DFT results

With HSE, we obtain for Ni2Ag2SnSb [P4mm] an energy of formation of 0.02 eV/atom.
Calculations on BaCuIn3 [I-4m2] with LDA (remark: doubtful: it includes the strain energy of another functional's geometry) yield an energy of formation of -0.28 eV/atom.
With GGA-PBEsol, we obtain for Li2In2TeSe3 [C2] an energy of formation of -0.77 eV/atom.
Calculations on Zr7Mo [P4/mmm] with PET-OMat-S (machine-learned potential) yield an energy of formation of 0.09 eV/atom.